Calculated properties

With PBEsol, we obtain for the (110) inverse Heusler Fe2CoAl surface (9.9 Å film) a γ_surf of 2.59 J/m².

With r²SCAN+SOC, we obtain for the (100) ordered GaP0.2As0.4Sb0.4 surface (space group I-4m2, no. 119) (8.2 Å film) (remark: doubtful: it includes the strain energy of another functional's geometry) a γ_surf of 0.62 J/m².